transition-state theory on HSE06-D3(BJ)//r²SCAN+rVV10 predicts that the reaction O-[C4H12NSi]* + Hf(NMe2)4 → O-Hf(NMe2)3* + [C4H12NSi]NMe2 (Hf(NMe2)4 = tetrakis(dimethylamido)hafnium) at a full inhibitor layer of bis(dimethylamino)dimethylsilane (bound by SiMe2(NMe2)2 + H* → SiC4H12N* + C2H7N; 0.7 per nm²) on methylated amorphous SiO2 (a model of SiOCH), with 2.8 Si-CH3 and 1.4 OH per nm² (1.45 nm² cell, gas at 10 Pa) (remark: not checked against measurements; one patch of a glass that a learned potential made; the slab may have a lower form; with estimated vibrations) has a lg(k/s⁻¹) for the reaction starting from the adsorbed state, 250 °C of -12.8.

transition-state theory on HSE06-D3(BJ)//r²SCAN+rVV10 gives the reaction N-H* + HfCl4 → N-HfCl3* + HCl on β-Si3N4(0001) with 6.0 Si-H/nm² and 6.0 NH/nm² (1.50 nm² supercell, gas pressure 10 Pa) (remark: r2SCAN+rVV10 missed its lab check on sticking probabilities; a lower path may exist; with estimated vibrations) a lg(k/s⁻¹) for the reaction starting from the adsorbed state, 250 °C of -9.2.

transition-state theory on rev-vdW-DF2//r²SCAN+rVV10 gives the reaction [C6H15O3Si]* + Ru(chd)(CO)3 → [C6H15O3Si]Ru(chd)(CO)2* + CO (Ru(chd)(CO)3 = tricarbonyl(1,3-cyclohexadiene)ruthenium) at a full inhibitor layer of trimethoxy(propyl)silane (bound by Si(nPr)(OMe)3 → SiC6H15O3* + ½ H2; 1.9 per nm²) on clean Ru(0001) surface (1.57 nm² supercell, gas pressure 10 Pa) (remark: not checked against measurements; with estimated vibrations) a lg(k/s⁻¹) for the reaction starting from the adsorbed state, 250 °C of -8.1.

transition-state theory on optB88-vdW//r²SCAN+rVV10 predicts that the reaction [C5H7O2]* + MoO2Cl2 → Cl* + [C5H7O2]MoO2Cl* at a full inhibitor layer of acetylacetone (enol) (bound by Hacac + OH* → C5H7O2* + H2O; 3.6 per nm²), less one molecule per cell, on amorphous Al2O3 with 7.2 OH per nm² (1.11 nm² cell, gas at 10 Pa) (remark: not checked against measurements; a surface atom is drawn up, over an unknown barrier; from a constrained structure, not a true saddle; one patch of a glass that a learned potential made; the slab has a lower form; the top may be a constrained point on the way into the layer; with estimated vibrations) has a lg(k/s⁻¹) for the reaction starting from the adsorbed state, 400 °C of 7.6.